DFT results

An N atom (in C8H25N4Zr; bonded to 2 C and Zr; one of 3 alike) of reacted Zr(NMe2)4 (turned into C8H25N4Zr (with H from the slab, on O)) on α-quartz SiO2(0001) with 9.7 geminal silanols per nm² (coverage 0.70 per nm²) was studied in r2SCAN+rVV10 (remark: other products may be lower), where its N-C bond distance equals 1.45 angstrom, its N-Zr bond distance equals 2.07 angstrom and its vertical distance above the highest heavy atom of the adsorbate-free surface equals 2.9 angstrom. The reaction NH3(g) → NH2* + H* (dissociative adsorption) at the two atoms of one dimer (bare Ge and bare Ge) on otherwise H-saturated Si(001)(2×1) (surface supercell of 2.36 nm²) was studied in ωB97M-V//r2SCAN+rVV10 with a CCSD(T) cluster correction (remark: r2SCAN+rVV10 missed its lab check on barriers), where its ΔE‡ (from the adsorbed state) equals 1.31 eV, its transition state energy with respect to the isolated reactants equals 0.17 eV and its reverse activation energy equals 1.45 eV. Within PBE0-D3(BJ)//ωB97X-D3(BJ), the gas-phase dissociative electron attachment e⁻ + CF2 → CF + F⁻ (remark: not checked against measurements) is found to have a minimum energy thermochemically required for the reaction at 0 K of 2.02 eV. A C atom (in C2H3O2; bonded to 2 O and C) of reacted acetic acid (split into C2H3O2 (on Hf) and H (on N)) on aminated monoclinic HfO₂(001) slab with 3.8 NH₂ and 3.8 OH per nm², both in bridge sites (adsorbed at a surface density of 0.95 × 10¹⁴ per cm²) was studied in HSE06 ΔSCF on r2SCAN+rVV10 geometries (remark: not checked against measurements; the surface is metastable, as it has a lower form; other products may be lower; less sure, as electrons probably drifted into a level that the hole pulls down), where its C 1s XPS chemical shift referenced to the C atom bonded to C and 2 O in the free AcOH molecule equals -2.05 eV. Within DFT (r2SCAN), a Ga atom (with a share of the trapped electrons; neighbours O at 1.88, 1.89 and 2.04 Å; nearest metal Zn at 2.87 Å; 1.6 Å from the defect) at an O vacancy (charge 0; the missing O was bonded to 1 In, 2 Ga and 1 Zn; nearest metals Ga at 1.6 Å, In at 2.1 Å, Ga at 2.2 Å, Zn at 2.5 Å and Ga at 2.9 Å) in amorphous InGaZnO4 of low density (4.75 g/cm³) (remark: not checked against measurements; a learned potential made the glass; with the core hole its sign may differ) is found to have an initial-state contribution to the Ga 1s binding energy shift from the average over Ga atoms in the defect-free film of -0.11 eV and a ΔEB(Ga 1s, initial state) with respect to the same site in the defect-free cell of -0.17 eV. body-centred cubic molybdenum (110) substrate with a thin melt-quenched SiC coating (overlayer of 45 atoms/nm², configurational average (n = 2), 112 Å² surface supercell) was studied in DFT (r2SCAN) (remark: not checked against measurements; a learned potential made the layer), where its k∥-conserving fraction of electron reflection equals 0.33 and its probability of electron reflection into another band equals 0.44. Within r2SCAN+rVV10, the etch step *RuO2 + *Cl → RuO2Cl(g) (the Ru is an adatom, and takes Cl from the terrace) on Ru(0001) with 1.0 Cl per nm² on its terrace (1.01 nm² cell) (remark: not checked against measurements; the open-shell product is less sure) is found to have a ΔE_rxn (to separated products) of 5.63 eV and a product desorption energy from the most stable adsorption geometry found of 5.00 eV. Within DFT (LDA), rock salt GaN with Mg on 16.7% of the cation sites and Ti on 16.7% of the cation sites (stress-free, one quasi-random Ga32Mg8Ti8N48 cell) (remark: the same calculation in r2SCAN+rVV10 missed its lab check) is found to have a ΔE vs. wurtzite (B4) of 403.4 meV per formula unit.